Formula, Space group, Method, DOS(E_F) (with SOC) [per eV per atom]
Cr₂HfSe₆Tl₃, C2/m, DFT (r2SCAN), 0.22
Al₃Ba₅Ga₂Pb, P6̄m2, DFT (r2SCAN), 0.27
MgRhIrIn, F-43m, DFT (r2SCAN), 0.30
Fr2Al2Sb3, C2/m, r²SCAN+rVV10, 0.23
Hf6AlBi2, P-62m, DFT (r2SCAN), 0.18
FeNi6Au, P4/mmm, DFT (r2SCAN), 0.77
ZrRh4Sn6, I-42m, DFT (r2SCAN), 0.40
AuHf₂Rh, C2/m, DFT (r2SCAN), 0.52
GaPt₃Sn₄Sr₂, P4̄m2, DFT (r2SCAN), 0.39
Ba₂Rh₃Sn₅, Ibam, DFT (r2SCAN), 0.56
B₄HoRe, Pbam, DFT (r2SCAN), 0.24
CaNa₂Te₄U, P2/m, r²SCAN+rVV10, 0.32